We ran r2SCAN meta-GGA on Zr3P(122) in Pnma and found that its surface energy γ is 1.84 J/m2.
When the trigonal SiO2(01-11)/cubic C(110) interface is calculated with r2SCAN+rVV10, the ideal work of separation (W_sep) is 1.58 J/m2 and the d_min (film–substrate) is 1.41 Å.
We ran r2SCAN+rVV10 on Pna21 ZnGeN2(100) on F-43m SiC(111)B and found that its d_min (film–substrate) is 1.57 Å.
We ran r2SCAN+rVV10 on the NbSe2(0001)/SnO2(101) interface (remark: this method failed a lab check: work of separation) and found that its ideal work of separation (W_sep) is 0.441 J/m2.
Experiment gives the interface of PbTe with CdTe a valence band offset of 0.135 eV (in size, (111) face, PbTe on CdTe(111)B, photoemission) and a conduction band offset of 1.145 eV (in size, (111) face, PbTe on CdTe(111)B, photoemission). We ran r2SCAN+rVV10 with HSE06 band edges on CdTe(110) with a PbTe(110) overlayer, coincidence cell 2 and found that its VBM of PbTe relative to CdTe is 0.296 eV and its CBM of PbTe relative to CdTe is -0.610 eV.
We ran r2SCAN+rVV10 on I41md TaAs(101) on Fm-3m CdF2(111), fit 2 (remark: this method failed a lab check: work of separation) and found that its ideal work of separation (W_sep) is 1.68 J/m2.
When Rh(001) on Ga2O3(010) (β-gallia structure) is calculated with r2SCAN+rVV10, the interfacial distance is 1.52 Å.
We ran r2SCAN+rVV10 on the NaMgF3(101)/monoclinic BiVO4(010) interface and found that its ideal work of separation (W_sep) is 1.08 J/m2, its d_min (film–substrate) is 2.10 Å and its interfacial dipole shift is -0.226 eV.
When Ce(001) on ThO2(111) (fluorite type) is calculated with r2SCAN+rVV10, the interfacial distance is 2.30 Å.
We ran r2SCAN+rVV10 with HSE06 band edges on Bi2O2Se(101) with a BaZnO2(10-10) overlayer and found that its VBM of BaZnO2 relative to Bi2O2Se is -0.748 eV and its CBM of BaZnO2 relative to Bi2O2Se is 2.28 eV.
We ran r2SCAN+rVV10 with HSE06 band edges on Sr4As2O(001) with a NaBr(100) overlayer and found that its VBM of NaBr relative to Sr4As2O is -3.03 eV and its CBM of NaBr relative to Sr4As2O is 0.556 eV.
We ran r2SCAN+rVV10 with HSE06 band edges on cubic CdS(110) with a CaS(100) overlayer and found that its VBM of CaS relative to CdS is -0.379 eV and its CBM of CaS relative to CdS is 0.907 eV.
When the BaTe(100)/cubic GeTe(111) interface is calculated with r2SCAN+rVV10, the ideal work of separation (W_sep) is 0.446 J/m2, the d_min (film–substrate) is 2.87 Å and the interfacial dipole shift is -0.935 eV.
When Y6C2N in C2/m is calculated with r2SCAN+rVV10, the largest local moment is 0.04 μB, the spontaneous magnetization is 0.06 T and the magnitude of the spin polarization at the Fermi level is 5 %.
When the NiS(11-20)/Na2Te(110) interface is calculated with r2SCAN+rVV10 (remark: this method failed a lab check: work of separation), the ideal work of separation (W_sep) is 0.598 J/m2.
We ran r2SCAN+rVV10 on Ir(111) on TiN(001) (rock salt structure) and found that its Young's contact angle is 88.2 degrees and its interfacial distance is 2.23 Å.
We ran r2SCAN+rVV10 on Pnma SrSnO3(001) on I-42d CuInSe2(110) and found that its ideal work of separation (W_sep) is 1.20 J/m2, its d_min (film–substrate) is 1.96 Å and its interfacial dipole shift is -0.533 eV.
When Pt3Si(11-1) on top of CaS(100) is calculated with r2SCAN+rVV10 with HSE06 band edges (remark: this method failed a lab check: a barrier's change between two metals on one substrate), the Schottky barrier Φn is 1.19 eV and the Schottky barrier Φp is 2.21 eV.
We ran r2SCAN+rVV10 on P-6m2 NbN(10-12) on Pm-3m Cu3Au(100) and found that its ideal work of separation (W_sep) is 3.60 J/m2, its d_min (film–substrate) is 2.55 Å and its contact potential difference Φ(NbN) − Φ(Cu3Au) is -0.530 eV.
When the ZnxCd1−xSe (x = 0.0625)/Zn0.25Mg0.75Se0.375Te0.625 heterojunction grown on MgSe0.6875Te0.3125(001) is calculated with HSE06+SOC, the CBM of Zn0.25Mg0.75Se0.375Te0.625 relative to Zn0.0625Cd0.9375Se is 1.34 eV, the VBM of Zn0.0625Cd0.9375Se relative to Zn0.25Mg0.75Se0.375Te0.625 is -0.189 eV, the computed band gap of Zn0.0625Cd0.9375Se is 1.41 eV and the computed band gap of Zn0.25Mg0.75Se0.375Te0.625 is 2.56 eV.
When 4H SiC(10-10) with a ZnGa2O4(111) overlayer is calculated with r2SCAN+rVV10 with HSE06 band edges, the VBM of ZnGa2O4 relative to SiC is -3.74 eV and the CBM of ZnGa2O4 relative to SiC is -2.46 eV.
When I4/mcm CoSn2(101) on I4/mmm Ba2ZrO4(001) is calculated with r2SCAN+rVV10 (remark: this method failed a lab check: work of separation), the ideal work of separation (W_sep) is 0.709 J/m2.
When Ag(111) on top of MgTe(10-10) is calculated with r2SCAN+rVV10 with HSE06 band edges (remark: this method failed a lab check: a barrier's change between two metals on one substrate), the Schottky barrier Φn is 1.51 eV and the Schottky barrier Φp is 1.60 eV.
We ran r2SCAN+rVV10 on Fm-3m MgO(100) on F-43m SiC(100), fit 2 and found that its d_min (film–substrate) is 1.75 Å and its interfacial dipole shift is -3.52 eV.
When the NbRh3(110)/CaS(100) interface, coincidence cell 2 is calculated with r2SCAN+rVV10 (remark: this method failed a lab check: work of separation), the ideal work of separation (W_sep) is 1.50 J/m2.
We ran r2SCAN+rVV10 on La2H4Br in R-3m and found that its compression modulus is 59 GPa.
We ran HSE06+SOC on the CdS1−xTex (x = 0.4375)/Zn0.25Cd0.75Se0.75Te0.25 heterojunction grown on ZnTe(001) and found that its CBM of Zn0.25Cd0.75Se0.75Te0.25 relative to CdS0.5625Te0.4375 is -0.0353 eV, its VBM of CdS0.5625Te0.4375 relative to Zn0.25Cd0.75Se0.75Te0.25 is 0.0358 eV, its computed band gap of CdS0.5625Te0.4375 is 1.29 eV and its computed band gap of Zn0.25Cd0.75Se0.75Te0.25 is 1.29 eV.
When the β-W(110)/cubic BN(110) interface is calculated with r2SCAN+rVV10, the d_min (film–substrate) is 2.08 Å and the interfacial dipole shift is -0.477 eV.
When monolayer ZrS2 on Co(0001) is calculated with r2SCAN+rVV10, the unrelaxed W_sep is 1.42 J/m2, the interlayer distance is 2.01 Å, the work function Φ of the contact is 5.12 eV and the ΔE_vac on adding the sheet is 0.0802 eV.
We ran r2SCAN with HSE06 band edges on InGaAs2(001) contacted by PdSi (remark: this method failed a lab check: a barrier's change between two contacts on one III–V crystal; this method failed a lab check: a barrier's change between two nitrides or other such compounds on Si or Ge) and found that its Schottky barrier Φn is 0.0178 eV and its Schottky barrier Φp is 0.501 eV.
When MnFeCoPt in F-43m is calculated with r2SCAN meta-GGA, the largest local moment is 3.83 μB, the spontaneous magnetization is 2.10 T, the magnitude of the spin polarization at the Fermi level is 41 % and the energy gain of the FM state over the most stable alternative spin configuration is 157 meV per magnetic atom.
We ran r2SCAN+rVV10 on the ScNi2(100)/AlN(10-10) interface (remark: this method failed a lab check: work of separation) and found that its ideal work of separation (W_sep) is 3.09 J/m2.